Simulation summary

α-cristobalite SiO2(101) with 4.9 single silanols per nm², reaction O-H* + Ru(tmm)(CO)3 → O-Ru(CO)3(tmm·H)* (Ru(tmm)(CO)3 = tricarbonyl(trimethylenemethane)ruthenium) at a full inhibitor layer of (dimethylamino)trimethylsilane (bound by SiMe3(NMe2) + H* → SiC3H9* + C2H7N; 2.5 per nm²), 1.63 nm² cell
functional: ωB97M-V//r2SCAN+rVV10
remark: not checked against measurements; from a constrained structure, not a true saddle
saddle-point energy relative to the isolated reactants: 1.72 eV
activation barrier from the adsorbed state: 2.24 eV
transition-state destabilization by the inhibitor (positive if raised), inhibited minus uninhibited surface at their respective best sites: 0.99 eV

clean Mo(110), reaction C11H19O2* + H2 → Hthd + H* at a full inhibitor layer of 2,2,6,6-tetramethyl-3,5-heptanedione (enol) (bound by Hthd → C11H19O2* + ½ H2; 1.3 per nm²), 1.54 nm² supercell
functional: r2SCAN+rVV10
remark: this method missed its lab check on layers' densities and losses; a higher saddle may lie on the way
saddle-point energy relative to the isolated reactants: 0.63 eV
highest barrier measured from an on-path minimum: 1.49 eV

bare W(110), reaction WF6 → WF5* + F* at a full inhibitor layer of acetic acid (bound by AcOH → C2H3O2* + ½ H2; 7.4 per nm²), 1.48 nm² cell
functional: r2SCAN+rVV10
remark: not checked against measurements; from a constrained structure, not a true saddle; the inhibitors move aside, over an unknown barrier; the top may be a constrained point on the way into the layer
saddle-point energy relative to the isolated reactants: 1.80 eV
transition-state destabilization by the inhibitor (positive if raised), inhibited minus uninhibited surface at their respective best sites: 3.90 eV

a-Si3N4 slab terminated by NH2 (4.3 nm⁻²) and NH (4.3 nm⁻²), reaction N-H* + Hf(NMe2)4 → N-Hf(NMe2)3* + HNMe2 (Hf(NMe2)4 = tetrakis(dimethylamido)hafnium) at a full inhibitor layer of (3-aminopropyl)triethoxysilane (bound by APTES → SiC9H22NO3* + H*; 1.7 per nm²), less one molecule per cell,, 1.16 nm² supercell
functional: ωB97M-V//r2SCAN+rVV10
remark: not checked against measurements; its edge-sharing tetrahedra may be unusually reactive; one patch of a glass that a learned potential made; the slab has a lower form
saddle-point energy relative to the isolated reactants: -0.87 eV
activation barrier from the adsorbed state: 0.44 eV
transition-state destabilization by the inhibitor (positive if raised), inhibited minus uninhibited surface at their respective best sites: 0.12 eV
adsorbed-product state energy with respect to the isolated reactants: -1.11 eV
overall reaction energy, separated reactants to separated products: -1.29 eV

amorphous Al2O3 with 7.2 OH/nm², reaction [C8H19O3P]* + Mo(CO)6 → [C8H19O3P]Mo(CO)5* + CO at a full inhibitor layer of octylphosphonic acid (bound by OctPO3H2 → OctPO3H2*; 4.5 per nm²), 1.11 nm² supercell
functional: optB88-vdW//r2SCAN+rVV10
remark: not checked against measurements; from a constrained structure, not a true saddle; one patch of a glass that a learned potential made; the reference layer relaxed to a lower form; the slab has a lower form
saddle-point energy relative to the isolated reactants: 4.58 eV
activation barrier from the adsorbed state: 5.26 eV

clean Cu(111), reaction [C4H3S]* + Ru(tmm)(CO)3 → [C4H3S]Ru(tmm)(CO)2* + CO (Ru(tmm)(CO)3 = tricarbonyl(trimethylenemethane)ruthenium) at a full inhibitor layer of thiophene (bound by thiophene → C4H3S* + ½ H2; 4.7 per nm²), 1.48 nm² supercell
functional: optB88-vdW//r2SCAN+rVV10
remark: not checked against measurements; a higher saddle may lie on the way; from a constrained structure, not a true saddle; other bonds change too; the constraint may raise the top
saddle-point energy relative to the isolated reactants: 1.70 eV
activation barrier from the adsorbed state: 2.31 eV

OH-terminated a-MoO3 (4.1 OH/nm²) as a model for molybdenum native oxide, reaction [C2H5O]* + MoO2Cl2 → Cl* + [C2H5O]MoO2Cl at a full inhibitor layer of ethanol (bound by EtOH + OH* → C2H5O* + H2O; 3.4 per nm²), 1.46 nm² supercell
functional: HSE06-D3(BJ)//r2SCAN+rVV10
remark: not checked against measurements; a structure isn't fully relaxed; from a constrained structure, not a true saddle; one patch of a glass that a learned potential made
saddle-point energy relative to the isolated reactants: -0.52 eV
activation barrier from the adsorbed state: 0.32 eV

clean Co(0001), reaction CoCp(CO)2 → Co(C5H5)(CO)* + CO* (CoCp(CO)2 = dicarbonyl(cyclopentadienyl)cobalt) at a full inhibitor layer of aniline (bound by aniline → C6H6N* + ½ H2; 2.0 per nm²), 1.47 nm² supercell
functional: optB88-vdW//r2SCAN+rVV10
remark: not checked against measurements; the inhibitors move aside, over an unknown barrier; the top may be a constrained point on the way into the layer
saddle-point energy relative to the isolated reactants: -0.42 eV
transition-state destabilization by the inhibitor (positive if raised), inhibited minus uninhibited surface at their respective best sites: 1.92 eV

amorphous HfO2 with 6.7 OH/nm², reaction O-[C4H12NSi]* + Hf(OiPr)4 → O-Hf(OiPr)3* + [C4H12NSi]OiPr (Hf(OiPr)4 = tetraisopropoxohafnium) at a full inhibitor layer of bis(dimethylamino)dimethylsilane (bound by SiMe2(NMe2)2 + H* → SiC4H12N* + C2H7N; 1.7 per nm²), 1.19 nm² supercell
functional: ωB97M-V//r2SCAN+rVV10
remark: not checked against measurements; one patch of a glass that a learned potential made
saddle-point energy relative to the isolated reactants: 0.67 eV
adsorbed-product state energy with respect to the isolated reactants: -1.30 eV
overall reaction energy, separated reactants to separated products: -0.35 eV

hydroxylated rutile SnO2(110), with 4.7 terminal OH and 4.7 bridging OH per nm², reaction O-H* + MoOCl4 → O-MoCl4(OH)*, 1.29 nm² supercell
functional: optB88-vdW//r2SCAN+rVV10
remark: r2SCAN+rVV10 missed its lab check on barriers; other bonds change too; sensitive to the slab's thickness; the saddle may be that of another motion
saddle-point energy relative to the isolated reactants: -0.36 eV

OH-terminated wz-CoO(0001), 5.7 bridge-bonded OH per nm², a model for cobalt's native oxide, reaction Ru(tmm)(CO)3 → C7H5O3Ru* + H* (by C-H scission, and then H2O leaves to the gas; Ru(tmm)(CO)3 = tricarbonyl(trimethylenemethane)ruthenium) at a full inhibitor layer of aniline (bound by aniline + OH* → C6H6N* + H2O; 3.6 per nm²), less one molecule per cell,, 1.40 nm² supercell
functional: optB88-vdW//r2SCAN+rVV10
remark: not checked against measurements; an unconfirmed saddle; this method nearly closes the oxide's gap
saddle-point energy relative to the isolated reactants: 0.35 eV
activation barrier from the adsorbed state: 1.15 eV
transition-state destabilization by the inhibitor (positive if raised), inhibited minus uninhibited surface at their respective best sites: 0.15 eV

hydroxylated hexagonal La2O3(0001), with 10.0 OH per nm², reaction O-H* + MoO2Cl2 → O-MoOCl2(OH)*, 1.20 nm² cell
functional: HSE06-D3(BJ)//r2SCAN+rVV10
remark: r2SCAN+rVV10 missed its lab check on barriers; a higher saddle may lie on the way; other bonds change too; the saddle may be that of another motion; the slab has a lower form; the surface has many forms, and lower ones may exist
saddle-point energy relative to the isolated reactants: -2.36 eV